Calculated properties

conversion of adsorbed TiCl4 and adsorbed AlCl2 into adsorbed AlCl3 and adsorbed TiCl3 on Al-terminated Al3Ti(110) by optB88-vdW//rev-vdW-DF2 (remark: the same calculation in rev-vdW-DF2 missed its lab check) → activation barrier with respect to the separately adsorbed reactants 0.38 eV
Al(CH3)3I* + TiI3* ⟶ Al(CH3)2I* + Ti(CH3)I3* step at the Al-terminated γ-TiAl (110) slab by r2SCAN+rVV10//rev-vdW-DF2 (remark: the same calculation in rev-vdW-DF2 missed its lab check; the saddle is only one stage's, and another may be higher; a lower minimum lies just before the saddle; DFT didn't follow the whole path; the slab's lower magnetic state isn't used; a reactant or product has no intact minimum) → activation barrier with respect to the separately adsorbed reactants 0.14 eV
the reaction MoCl2* + H* → MoCl* + HCl* on Si-terminated tetragonal MoSi2(112) by optB88-vdW//rev-vdW-DF2 (remark: the same calculation in rev-vdW-DF2 missed its lab check) → activation barrier with respect to the separately adsorbed reactants 1.74 eV
cyclo[C(C(CH3)2)CHCHC(CH3)CHCH]* + O* → cyclo[C(C(CH2)(CH3))CHCHC(CH3)CHCH]* + OH* on Ru(10-11) by RPBE//rev-vdW-DF2 → activation barrier with respect to the separately adsorbed reactants 1.37 eV